Calculated properties

Task: estimate the DD-PBE0 on HSE06 geometries result for the calcium–fluorine complex (Ca_{Y}–F_{O}) in cubic Y₂O₃ (charge +1, spin 1/2, on the Y site with 6 O at a mean 2.28 Å, about C1 symmetry, nucleus: Y with 6 O at 2.16 to 2.55 Å, 2.55 Å from the atom with the most spin) (remark: the isotropic part lacks core polarization).
Answer: isotropic part of the ⁸⁹Y hyperfine tensor 8.74 MHz and A_dip(⁸⁹Y) (A∥ = A_iso + 2A_dip) -2.11 MHz